1. amorphous Al2O3 with 7.2 OH per nm², reaction C10H23Si* + H2 → C10H24Si + H* at a full inhibitor layer of (dimethylamino)dimethyl(octyl)silane (bound by SiMe2(nOct)(NMe2) + H* → SiC10H23* + C2H7N; 2.7 per nm²), 1.11 nm² cell, gas at 10 Pa: transition-state theory on HSE06-D3(BJ)//r2SCAN+rVV10 (remark: r2SCAN+rVV10 missed its lab check on layers' densities and losses; a lower path may exist; crowded by its periodic images; includes a surface proton's move; one patch of a glass that a learned potential made; other bonds change too; the loss may only thin the layer; the slab has a lower form; with estimated vibrations) log10(net TOF / s⁻¹) at 150 °C, without competing reactions -24.5, log10(net TOF / s⁻¹) at 250 °C, without competing reactions -19.4, log10(net TOF / s⁻¹) at 350 °C, without competing reactions -15.9, log10(net TOF / s⁻¹) at 450 °C, without competing reactions -13.4
2. amorphous SiO$_2$ with 4.1 OH/nm², reaction Mo(MeCp)(CO)2(NO) → Mo(MeCp)(CO)(NO)* + CO (Mo(MeCp)(CO)2(NO) = dicarbonyl(methylcyclopentadienyl)(nitrosyl)molybdenum) at a full inhibitor layer of (dimethylamino)trimethylsilane (bound by SiMe3(NMe2) + H* → SiC3H9* + C2H7N; 2.8 per nm²), 1.45 nm² supercell, gas pressure 10 Pa: transition-state theory on r2SCAN+rVV10 (remark: not checked against measurements; one patch of a glass that a learned potential made; the slab has a lower form; with estimated vibrations) log10(net TOF / s⁻¹) at 150 °C, without competing reactions -24.1, log10(net TOF / s⁻¹) at 250 °C, without competing reactions -19.9, log10(net TOF / s⁻¹) at 350 °C, without competing reactions -17.0
3. amorphous HfO2 with 6.7 OH per nm², reaction O-H* + Mo(cht)(CO)3 → O-Mo(CO)3(cht·H)* (Mo(cht)(CO)3 = tricarbonyl(cycloheptatriene)molybdenum), 1.19 nm² cell, gas at 10 Pa: transition-state theory on optB88-vdW//r2SCAN+rVV10 (remark: r2SCAN+rVV10 missed its lab check on sticking probabilities; a higher saddle may lie on the way; a lower path may exist; one patch of a glass that a learned potential made; the product can fall back, so it assumes a further step that takes 1 s; with estimated vibrations) log10(net TOF / s⁻¹) at 150 °C, without competing reactions -8.2, log10(net TOF / s⁻¹) at 250 °C, without competing reactions -9.5, log10(net TOF / s⁻¹) at 350 °C, without competing reactions -10.5, log10(net TOF / s⁻¹) at 450 °C, without competing reactions -11.3
4. clean Ru(0001), reaction HfCp2Me2 → C12H15Hf* + H* (by C-H scission; HfCp2Me2 = bis(cyclopentadienyl)dimethylhafnium) at a full inhibitor layer of acetylacetone (enol) (bound by Hacac → C5H7O2* + ½ H2; 2.5 per nm²), less one molecule per cell,, 1.57 nm² supercell, gas pressure 10 Pa: transition-state theory on rev-vdW-DF2//r2SCAN+rVV10 (remark: not checked against measurements; assumes that the H is carried off; with estimated vibrations) log10(net TOF / s⁻¹) at 150 °C, without competing reactions 0.2, log10(net TOF / s⁻¹) at 250 °C, without competing reactions -0.5, log10(net TOF / s⁻¹) at 350 °C, without competing reactions -1.0